{"formula": "ordered In₀.₅GaAl₀.₅O₃", "sg": "R3, rhombohedral", "case": "+3% biaxial strain in the (0001) plane, other dimensions held", "xc": "PBE", "avg. NN distance rNN [Å]": 1.994, "minimum distance from Ga to its nearest neighbors [Å]": 1.987, "longest Ga bond length in the first coordination shell [Å]": 2.194}
{"formula": "TaC", "sg": "P-6m2", "case": "on the lattice of MoC", "xc": "PBE", "avg. NN distance rNN [Å]": 2.196, "average nearest-neighbor distance at the 6-coordinate Ta site [Å]": 2.196}
{"formula": "In3Ga2P2As3", "sg": "R3m", "case": "+1% biaxial strain in the (0001) plane, other dimensions held", "xc": "r²SCAN", "avg. NN distance rNN [Å]": 2.511, "longest Ga bond length in the first coordination shell [Å]": 2.530}
{"formula": "Cd₃Se₂Te", "sg": "P3m1, trigonal", "case": "+3.6% shear strain between [1-100] and [11-20]", "xc": "PBE", "avg. NN distance rNN [Å]": 2.710, "minimum distance from Te to its nearest neighbors [Å]": 2.814, "longest Te bond length in the first coordination shell [Å]": 2.867}
{"formula": "Cd2SiO4", "sg": "Pbam", "case": "on the lattice of Zn2SiO4", "xc": "PBEsol", "avg. NN distance rNN [Å]": 1.831, "average nearest-neighbor distance at the 5-coordinate Cd site [Å]": 2.151}
{"formula": "GaAl3As3Sb", "sg": "Cm", "case": "+1.5% shear strain between [001] and [010]", "xc": "LDA", "avg. NN distance rNN [Å]": 2.457, "minimum distance from As to its nearest neighbors [Å]": 2.420, "longest As bond length in the first coordination shell [Å]": 2.482}
{"formula": "Nb₃ZrO₈", "sg": "Cmmm, orthorhombic", "case": "+3.6% biaxial strain in the (010) plane, other dimensions held", "xc": "r²SCAN", "avg. NN distance rNN [Å]": 2.206, "minimum distance from Zr to its nearest neighbors [Å]": 2.238, "longest Zr bond length in the first coordination shell [Å]": 2.258}
{"formula": "ordered In₀.₂₅Ga₀.₇₅Te₀.₁₂₅Se₀.₈₇₅", "sg": "P3m1, trigonal", "case": "+1.8% shear strain between [1-100] and [0001]", "xc": "PBE+D3(BJ)", "avg. NN distance rNN [Å]": 2.528, "minimum distance from In to its nearest neighbors [Å]": 2.621, "longest In bond length in the first coordination shell [Å]": 2.628}
{"formula": "antimony oxybromide (SbOBr)", "case": "2D sheet", "xc": "PBEsol", "avg. NN distance rNN [Å]": 2.462, "distance between the outermost atomic planes [Å]": 6.452, "unit cell dimension a [Å]": 3.833, "b lattice parameter [Å]": 4.174, "average nearest-neighbor distance at the 4-coordinate Sb site [Å]": 2.301}
{"formula": "Li₂CdGeO₄", "sg": "C2/m, monoclinic", "case": "on the lattice of Li2ZnGeO4", "xc": "PBEsol", "avg. NN distance rNN [Å]": 1.943, "average nearest-neighbor distance at the 6-coordinate Cd site [Å]": 2.201}
{"formula": "W2MoO9", "sg": "Cmmm", "case": "+2% biaxial strain in the (010) plane, other dimensions held", "xc": "PBE", "avg. NN distance rNN [Å]": 1.931, "minimum distance from W to its nearest neighbors [Å]": 1.920, "longest W bond length in the first coordination shell [Å]": 1.950}
{"formula": "β-quartz silica", "case": "+3% biaxial strain in the (0001) plane, other dimensions held", "xc": "PBEsol", "avg. NN distance rNN [Å]": 1.639, "minimum distance from Si to its nearest neighbors [Å]": 1.639, "longest Si bond length in the first coordination shell [Å]": 1.639}
{"formula": "Ta₇TiC₈", "sg": "Pmmm, orthorhombic", "case": "+1.6% biaxial strain in the (001) plane, other dimensions held", "xc": "PBE", "avg. NN distance rNN [Å]": 2.243, "minimum distance from C to its nearest neighbors [Å]": 2.228, "longest C bond length in the first coordination shell [Å]": 2.271}
{"formula": "CrTaS₂Se₂", "sg": "P3m1, trigonal", "case": "+1.5% biaxial strain in the (0001) plane, other dimensions held", "xc": "rev-vdW-DF2", "avg. NN distance rNN [Å]": 2.448, "minimum distance from Cr to its nearest neighbors [Å]": 2.350, "longest Cr bond length in the first coordination shell [Å]": 2.473}
{"formula": "CdI2-type tin diselenide", "case": "+1.8% shear strain between [1-100] and [0001]", "xc": "r2SCAN+D3(BJ)", "avg. NN distance rNN [Å]": 2.710, "minimum distance from Sn to its nearest neighbors [Å]": 2.710, "longest Sn bond length in the first coordination shell [Å]": 2.717}
{"formula": "NbMo", "sg": "Pm3̄m, cubic", "case": "on the lattice of WMo", "xc": "PBE", "avg. NN distance rNN [Å]": 2.748, "average nearest-neighbor distance at the 8-coordinate Nb site [Å]": 2.748}